With HSE06 hybrid DFT, we obtain for Zn8S6TeSe in Pm an electron effective mass m* of 0.18 m_0.
With r2SCAN meta-GGA, we obtain for Cs2RbMg3H9 in R-3m (under uniaxial strain of -3% in the [11-20] direction, other dimensions fixed) (remark: without LO-TO splitting) a highest optical phonon frequency at Γ of 1304 cm-1.
With HSE06 hybrid DFT, we obtain for PdP2S6 in Pmna an electron effective mass m* of 1.16 m_0.
With PBEsol+SOC, we obtain for AgAuNi10 in C2/m a magnetization M of 0.44 μB per atom.